{"formula": "PtTe5", "sg": "P2/m", "case": "+2.25% shear strain between [010] and [100]", "xc": "r2SCAN", "average distance from each atom to its closest neighbor [Å]": 2.773, "shortest center-to-vertex distance in the Pt coordination polyhedron [Å]": 2.720, "longest Pt bond length in the first coordination shell [Å]": 2.738}
{"formula": "h-boron nitride", "case": "ε = +1.5% along [1-100], all other strain components zero", "xc": "r²SCAN+rVV10", "average distance from each atom to its closest neighbor [Å]": 1.451, "shortest center-to-vertex distance in the B coordination polyhedron [Å]": 1.451, "longest B bond length in the first coordination shell [Å]": 1.461}
{"formula": "IrIn6 intermetallic", "sg": "P4/mmm, no. 123", "case": "(110) plane strained biaxially by +3%, remaining dimensions unchanged", "xc": "r2SCAN", "average distance from each atom to its closest neighbor [Å]": 2.926, "shortest center-to-vertex distance in the Ir coordination polyhedron [Å]": 2.798, "longest Ir bond length in the first coordination shell [Å]": 2.798}
{"formula": "WAl", "sg": "P4/mmm", "case": "on the lattice of TiAl", "xc": "r2SCAN", "average distance from each atom to its closest neighbor [Å]": 2.814, "average W-site bond length (12 nearest neighbors) [Å]": 2.832}
{"formula": "tetragonal barium tungstate", "case": "shear strain of +2.4% between the [110] and [001] directions", "xc": "HSE06", "average distance from each atom to its closest neighbor [Å]": 1.935, "shortest center-to-vertex distance in the W coordination polyhedron [Å]": 1.775, "longest W bond length in the first coordination shell [Å]": 1.777}
{"formula": "zinc gallium telluride", "sg": "P-42m, no. 111", "case": "with the lattice vectors of ZnAl2Te4", "xc": "r2SCAN", "average distance from each atom to its closest neighbor [Å]": 2.654, "average Ga-site bond length (4 nearest neighbors) [Å]": 2.653}
{"formula": "Al1 As3 In4 N2", "sg": "R3m, no. 160", "case": "with the lattice vectors of Ga4AlN2As3", "xc": "r2SCAN", "average distance from each atom to its closest neighbor [Å]": 2.221, "first-shell ⟨d⟩ at the In site [Å]": 2.289}
{"formula": "PtAg intermetallic", "sg": "R-3m, no. 166", "case": "with the lattice vectors of PtPd", "xc": "r2SCAN", "average distance from each atom to its closest neighbor [Å]": 2.764, "average Ag-site bond length (12 nearest neighbors) [Å]": 2.772}
{"formula": "Sn6PbSi3", "sg": "R3m", "case": "on the lattice of Sn6GeSi3", "xc": "PBEsol", "average distance from each atom to its closest neighbor [Å]": 2.623, "average Pb-site bond length (4 nearest neighbors) [Å]": 2.744}
{"formula": "Cd3ZnSe4", "sg": "R3m", "case": "on the lattice of Cd3ZnS4", "xc": "r2SCAN", "average distance from each atom to its closest neighbor [Å]": 2.470, "average Se-site bond length (4 nearest neighbors) [Å]": 2.497}
{"formula": "CdZn3Se4 (cadmium zinc selenide)", "sg": "P-43m, no. 215", "case": "with the lattice vectors of MgZn3Se4", "xc": "r2SCAN", "average distance from each atom to its closest neighbor [Å]": 2.466, "average Cd-site bond length (4 nearest neighbors) [Å]": 2.600}
{"formula": "In2AlBi3 intermetallic", "sg": "Cm, no. 8", "case": "with the lattice vectors of In2AlSb3", "xc": "PBEsol", "average distance from each atom to its closest neighbor [Å]": 2.882, "first-shell ⟨d⟩ at the Bi site [Å]": 3.137}
{"formula": "Br1 I2 Lu1", "sg": "P2_1/m, no. 11", "case": "with the lattice vectors of LaBrI2", "xc": "r2SCAN", "average distance from each atom to its closest neighbor [Å]": 3.085, "average Lu-site bond length (9 nearest neighbors) [Å]": 3.271}
{"formula": "TaTi2Ru", "sg": "P4/mmm", "case": "on the lattice of ZrTi2Ru", "xc": "r2SCAN", "average distance from each atom to its closest neighbor [Å]": 2.760, "average Ta-site bond length (12 nearest neighbors) [Å]": 3.011}
{"formula": "Ni2CuIn intermetallic", "sg": "P4/mmm, no. 123", "case": "with the lattice vectors of Pd2CuIn", "xc": "r2SCAN", "average distance from each atom to its closest neighbor [Å]": 2.747, "average Ni-site bond length (12 nearest neighbors) [Å]": 2.787}
{"formula": "In2Al2PAs3", "sg": "R3m", "case": "+3.38% shear strain between [1-100] and [11-20]", "xc": "HSE06", "average distance from each atom to its closest neighbor [Å]": 2.490, "shortest center-to-vertex distance in the As coordination polyhedron [Å]": 2.447, "longest As bond length in the first coordination shell [Å]": 2.647}
{"formula": "Ca1 Na2 S1 Si1 Te3", "sg": "Cm, no. 8", "case": "with the lattice vectors of CaAg2SiSTe3", "xc": "r2SCAN", "average distance from each atom to its closest neighbor [Å]": 2.441, "average Na-site bond length (4 nearest neighbors) [Å]": 2.802}
{"formula": "InGa5P6 (indium gallium phosphide)", "sg": "P-4m2, no. 115", "case": "with the lattice vectors of InGa5As6", "xc": "r2SCAN", "average distance from each atom to its closest neighbor [Å]": 2.474, "average P-site bond length (4 nearest neighbors) [Å]": 2.487}
{"formula": "MoRuHg", "sg": "I4mm", "case": "on the lattice of MoRuAu", "xc": "r2SCAN", "average distance from each atom to its closest neighbor [Å]": 2.666, "average Hg-site bond length (10 nearest neighbors) [Å]": 2.807}
{"formula": "gamma-gallium selenide", "sg": "R3m, no. 160", "case": "shear strain of +1.5% between the [11-20] and [1-100] directions", "xc": "HSE06+D3", "average distance from each atom to its closest neighbor [Å]": 2.450, "shortest center-to-vertex distance in the Se coordination polyhedron [Å]": 2.452, "longest Se bond length in the first coordination shell [Å]": 2.463}
{"formula": "Se1 Te5 W3", "sg": "Cm, no. 8", "case": "with the lattice vectors of W3Te5S", "xc": "r²SCAN+rVV10", "average distance from each atom to its closest neighbor [Å]": 2.635, "average Se-site bond length (3 nearest neighbors) [Å]": 2.532}
{"formula": "PdNi3Si4 (palladium nickel silicide)", "sg": "Amm2, no. 38", "case": "(100) plane strained biaxially by +2%, remaining dimensions unchanged", "xc": "r2SCAN", "average distance from each atom to its closest neighbor [Å]": 2.372, "shortest center-to-vertex distance in the Si coordination polyhedron [Å]": 2.359, "longest Si bond length in the first coordination shell [Å]": 2.957}
{"formula": "NaYIn2Cl6 (sodium yttrium indium chloride)", "sg": "R3, no. 146", "case": "with the lattice vectors of NaScIn2Cl6", "xc": "r2SCAN", "average distance from each atom to its closest neighbor [Å]": 2.718, "average Y-site bond length (6 nearest neighbors) [Å]": 2.610}
{"formula": "SrPdAl3 intermetallic", "sg": "I4mm, no. 107", "case": "shear strain of +2.25% between the [001] and [110] directions", "xc": "r2SCAN", "average distance from each atom to its closest neighbor [Å]": 2.683, "shortest center-to-vertex distance in the Al coordination polyhedron [Å]": 2.534, "longest Al bond length in the first coordination shell [Å]": 3.100}
{"formula": "MgTi2B6 (magnesium titanium boride)", "sg": "P6/mmm, no. 191", "case": "with the lattice vectors of MgSc2B6", "xc": "r2SCAN", "average distance from each atom to its closest neighbor [Å]": 2.018, "average Ti-site bond length (12 nearest neighbors) [Å]": 2.512}
{"formula": "TaB", "sg": "Cmcm", "case": "+1.5% uniaxial strain along [001], other dimensions held", "xc": "r2SCAN", "average distance from each atom to its closest neighbor [Å]": 2.161, "shortest center-to-vertex distance in the Ta coordination polyhedron [Å]": 2.406, "longest Ta bond length in the first coordination shell [Å]": 2.555}
{"formula": "mercuric oxide", "sg": "I4/m, no. 87", "case": "with the lattice vectors of CdO", "xc": "r2SCAN", "average distance from each atom to its closest neighbor [Å]": 2.030, "average Hg-site bond length (4 nearest neighbors) [Å]": 2.285}
{"formula": "BC8 silicon", "case": "ε_biax = -2.4% in the (001) plane", "xc": "r2SCAN", "remark": "doubtful: the k-mesh, or the interpolation on it, may be too coarse", "average distance from each atom to its closest neighbor [Å]": 2.311, "shortest center-to-vertex distance in the Si coordination polyhedron [Å]": 2.311, "longest Si bond length in the first coordination shell [Å]": 2.374}
{"formula": "PtCu3", "sg": "Pm-3m", "case": "+3% uniaxial strain along [110], other dimensions held", "xc": "r2SCAN", "average distance from each atom to its closest neighbor [Å]": 2.605, "shortest center-to-vertex distance in the Cu coordination polyhedron [Å]": 2.605, "longest Cu bond length in the first coordination shell [Å]": 2.683}
{"formula": "Ge2P2Te5", "sg": "P-3m1", "case": "on the lattice of Ge2As2Te5", "xc": "r²SCAN+rVV10", "average distance from each atom to its closest neighbor [Å]": 2.869, "average P-site bond length (6 nearest neighbors) [Å]": 2.864}
{"formula": "Al1 As1 In3 N3", "sg": "Cm, no. 8", "case": "with the lattice vectors of Ga3AlN3As", "xc": "r2SCAN", "average distance from each atom to its closest neighbor [Å]": 1.979}
{"formula": "ScCdPd4", "sg": "F-43m", "case": "on the lattice of ScCdNi4", "xc": "r2SCAN", "average distance from each atom to its closest neighbor [Å]": 2.544, "average Pd-site bond length (6 nearest neighbors) [Å]": 2.408}